When the etch step (*Si)2(*SiF)SiF + F(g) → (*Si)2SiF2 + *SiF• (F• breaking the Si-Si dimer bond; biaxially strained by +2%) on Si(100)-(2×1):F with one F on each dimer atom (1.23 nm² surface cell) is calculated with r²SCAN+rVV10 (remark: not checked against measurements), the E(product) − E(separated reactants) is -4.12 eV.
We ran rev-vdW-DF2//r²SCAN+rVV10 on the reaction O-Sn(iPr)(NMe2)2* + H2O → O-Sn(iPr)(NMe2)(OH)* + HNMe2 (co-reactant's ligand exchange; following O-H* + Sn(iPr)(NMe2)3 → O-Sn(iPr)(NMe2)2* + HNMe2; the grafted Sn is bonded to one O of the surface) on hydroxylated rutile SnO₂(110) with 4.7 on-top OH and 4.7 bridging OH per square nanometre (1.29 nm² surface cell) (remark: not checked against measurements; charge probably enters the slab's conduction band, so it's sensitive to the k-mesh and method; sensitive to the slab's thickness) and found that its energy change from the separated reactants to the separated products, at the energetically preferred site found is -0.32 eV.
We ran rev-vdW-DF2 on r²SCAN+rVV10 geometries on the reaction Si-O + HF → Si-F + H-O of one molecule with one Si-O bond in CaMgSi₂O₆ with an amorphous structure (at one 1.6 Å bond picked as typical, with the attacked Si bonded to 4 O, and the leaving O to 1 Si, 1 Mg and 1 Ca at angles of 118° and 144° to the bond) (remark: the same calculation in r2SCAN+rVV10 missed its lab check on reaction energies; a learned potential made the glass; other bonds change too; the search is unsure in glasses with a metal; the molecule splits at another bond first) and found that its energy of reaction from the separated gas molecule and glass, negative when energetically favored is -0.06 eV.
When the step SiH₄* + Cl* → SiH₃* + HCl* on Rh(211) with a preadsorbed Cl coverage of 5.6 nm⁻² (surface cell area 1.07 nm²) is calculated with optB88-vdW//rev-vdW-DF2 (remark: not checked against measurements; an adsorbed state may be short-lived; only a state on top of the layer, and a chemisorbed one may have been missed; it may split as it lands), the energy change of the surface reaction, each species adsorbed on its own is -1.40 eV.
We ran rev-vdW-DF2 on the reaction CHC* → CH* + C* on Ir(100) (remark: not checked against measurements) and found that its energy change of the surface reaction, each species adsorbed on its own is -0.58 eV.
When the CH₃CHNCH₃* → CH₃CNCH₃* + H* step on the (101) face of Al/Cu-terminated θ-CuAl₂ is calculated with r²SCAN+rVV10//rev-vdW-DF2 (remark: not checked against measurements), the energy change of the surface reaction, each species adsorbed on its own is -0.03 eV.
We ran rev-vdW-DF2 on the elementary step *SiH₃N(C(CH₃)(NCH(CH₃)₂))(CH(CH₃)₂) → *iPr-amd + *SiH₃ on CoSi₂(110) (Co/Si-terminated) (iPr-amd: N,N'-diisopropylacetamidinate) (remark: not checked against measurements; a lower, chelated state may have been missed) and found that its energy change of the surface reaction, each species adsorbed on its own is -1.65 eV.
When the surface reaction Ta(CH₃OH)(CH₃O)₃(NH₂)* → Ta(CH₃O)₃(NH₂)* + CH₃OH* on the N termination of ε-phase TaN(101̄1) is calculated with rev-vdW-DF2 (remark: this method puts whole depositions too far uphill), the energy change of the surface reaction, each species adsorbed on its own is -0.86 eV.
We ran r²SCAN+rVV10//rev-vdW-DF2 on the dissociation of adsorbed HI into adsorbed H and I on Ru(0001) with 5.9 preadsorbed C₂H₅ per nm² (surface cell area 1.02 nm²) (remark: not checked against measurements) and found that its energy change of the surface reaction, each species adsorbed on its own is -2.33 eV.
We ran rev-vdW-DF2 on the reaction Al(acac)(CH3)* → Al(acac)* + CH3* on Al-terminated NiAl(100) (acac: acetylacetonate) (remark: this method puts whole depositions too far uphill) and found that its energy change of the surface reaction, each species adsorbed on its own is 0.50 eV.
When the etch step (*O)SiF3 + HF(g) + NH3(g) → *OH + NH3(g) + SiF4(g) (HF breaking the last Si-O back bond, with NH3 as the proton's relay; once the site has reacted with 2 HF) on amorphous SiO₂ with an OH coverage of 4.1 nm⁻² (one Si at the site coordinated before the step to F at 1.57, 1.57 and 1.57 Å and O at 1.59 Å, 1.45 nm² simulation cell) is calculated with RPBE//r²SCAN+rVV10 (remark: not checked against measurements; a structure isn't fully relaxed; one patch of a glass that a learned potential made; one site of one small amorphous model; the surface is metastable, as it has a lower form), the overall reaction energy, separated reactants to separated products is -0.32 eV, the most favorable ΔE_r among the sites examined, with reactants and products both at infinite separation is -0.27 eV and the ΔE from separated reactants to adsorbed products, prior to desorption is -0.27 eV.
We ran r²SCAN+rVV10 on the ligand transfer F* + TiCl4 → Cl* + TiFCl3, which hands Cl to the added Zn atom (originally bonded to 5 F) on ZnF2(110) with one added ZnF2 unit (1.65 nm² cell) (remark: not checked against measurements; the product has a lower form) and found that its reaction energy from the strongest-bound state located to the separated products is 1.75 eV.
We ran HSE06-D3(BJ)//r²SCAN+rVV10 with a ωB97M-V cluster correction on the reaction I* + H* → HI(g) (recombinative desorption) at two top atoms that face each other across a trough (Ge-I and Sn-H) on otherwise H-covered Ge(110) (1.36 nm² cell) (remark: not checked against measurements) and found that its reaction energy ΔE_r to the isolated products is 2.83 eV.
When the reaction HfH(NH2)CpCl* → HfHCpCl* + NH2* on Hf/N-terminated HfN(100) is calculated with RPBE//rev-vdW-DF2 (remark: this method puts whole depositions too far uphill), the energy change of the surface reaction, each species adsorbed on its own is 0.66 eV.
We ran r²SCAN+rVV10//rev-vdW-DF2 on the reaction between surface-bound AlI and H that leaves Al and HI adsorbed on a Ni₂Al₃(101̄1) surface terminated by aluminum (remark: this method puts whole depositions too far uphill) and found that its energy change of the surface reaction, each species adsorbed on its own is 1.94 eV.
When surface Si₃H₈ splitting into SiH₃SiH₂ and SiH₃, all adsorbed, on Ni/Si-terminated NiSi(111) precovered with 8.6 CO per nm² (surface cell area 1.16 nm²) is calculated with r²SCAN+rVV10//rev-vdW-DF2 (remark: not checked against measurements; the surface itself rearranges; the layer rearranges into a higher form than its reference, and a lower one may exist), the energy change of the surface reaction, each species adsorbed on its own is 0.23 eV.